Calculated properties

HfIrRhSn [I-4m2] was studied in MACE-MPA-0 (machine-learned potential), where its ΔHf equals -0.7 eV/atom.

N on the O site (3-fold site) in NaLa2C3O9F [P-6m2] (1 in 27) was studied in r²SCAN+rVV10, where its total magnetization of the cell equals 1 Bohr magnetons and its maximum site-projected spin moment equals 0.449 Bohr magnetons.

Within DFT (r2SCAN), Sn4S4Se3Te [Cm] is found to have a lattice parameter along the a axis of 13.15 Å, a lattice constant b of 7.703 Å and a c lattice constant of 7.594 Å.

P on the Se site (next to 2 Hf and 1 V) in Hf2ZrV2Se10 [C2/m] (5% P) was studied in MGGAC, where its maximum site-projected spin moment equals 1.581 Bohr magnetons.

Hf on the Sr site (site 3 of 3) in Sr5CaZn6 [C2/m] (1 in 15) was studied in WC (remark: doubtful: it includes the strain energy of another functional's geometry), where its substitution energy equals 0.4 eV.

A neutral O vacancy (site 6 of 8) in HfNbTi2O8 [Pmm2] (24-atom cell) was studied in HISS, where its electronic density of states near the Fermi level (within about 0.4 eV) equals 0.206 states/eV per atom.

Within PET-OMat-S (machine-learned potential), MnGa2O4 [C2/m] (remark: not the ground state) is found to have a volume of 11 Å3/atom.

Within DFT (LDA), a 2D slab of Nb2MoTe6 [C2/m] (2 layers) is found to have an electronic density of states near the Fermi level (within about 0.2 eV) of 0.384 states/eV per atom.

A neutral Ta-on-Co antisite defect (site 1 of 4) in TaNb2MoCo12 [I4mm] (32-atom cell) was studied in DFT (LDA), where its electronic density of states near the Fermi level (within about 0.4 eV) equals 0.989 states/eV per atom.

A neutral missing S atom (site 1 of 4) in a sheet of Hf3PtS8 (36-atom cell) was studied in vdW-DF2, where its E_vac − E_VBM equals 6.3 eV.

Hf10ZrTiSn4Ge2 [Imm2] was studied in DFT (LDA), where its electronic density of states near the Fermi level (within about 0.4 eV) equals 0.539 states/eV per atom.

Ba6S5Te [C2/m] was studied in SOGGA11-X, where its calculated widest band gap in the vicinity of the Fermi level equals 4.566 eV and its calculated E_gap (HOMO-LUMO) equals 4.566 eV.

Within DFT (r2SCAN), BeZn3Se4 [R3m] is found to have a lattice parameter along the a axis of 3.921 Å and a c lattice constant of 38.51 Å.

Ge6SSeTe4 [P3m1] was studied in r²SCAN+rVV10, where its ΔHf equals -0.1 eV/atom.

Within DFT (r2SCAN), Rb2TlTb3S6 [C2/m] is found to have a volume of 27 Å3/atom.

Within PET-MAD-S 1.6 (machine-learned potential), TaNb2 [Cmmm] is found to have a lowest q = 0 optical phonon frequency ν_opt (minus sign if imaginary) of 71.50 cm^-1.

the HfAg4Zn5(110) surface [P4/mmm] (4.3 Å film) was studied in DFT (r2SCAN), where its calculated energy band gap equals 0.0 eV.

Se on the P site in Al6PAsSb4 [P1] (1 in 4) was studied in hybrid DFT (HSE06) (remark: doubtful: the k-mesh, or the interpolation on it, may be too coarse), where its calculated widest band gap in the vicinity of the Fermi level equals 1.320 eV.

The (110) surface of Co8Al [I4/mmm] (10.5 Å film) was studied in DFT (r2SCAN), where its surface energy equals 2.5 J m-2.

Within hybrid DFT (HSE06), a neutral Nb-on-Ta antisite defect (site 2 of 2) in ordered Ta0.5Nb0.5As0.5P0.5 [Pc] (32-atom cell, from the pure elements) (remark: doubtful: it includes the strain energy of another functional's geometry) is found to have a defect formation energy of -0.2 eV.

Pb on the In site in InGa5Sb6 [P1] (1 in 4) was studied in hybrid DFT (HSE06) (remark: doubtful), where its substitution energy equals 1.2 eV.

Within DFT (r2SCAN), TaMnPt2 [I4/mmm] (remark: doubtful: it includes the strain energy of another functional's geometry) is found to have a ΔHf of -0.7 eV/atom.

Within optB86b-vdW, a neutral missing Ni atom (site 2 of 3) in VNi7 [P-6m2] (24-atom cell) is found to have an electronic density of states near the Fermi level (within about 0.4 eV) of 1.549 states/eV per atom.

Cr on the Ge site in thortveitite-type Sc2Ge2O7 (1 in 6) was studied in optB88-vdW, where its total magnetization of the cell equals 2 Bohr magnetons and its maximum site-projected spin moment equals 1.736 Bohr magnetons.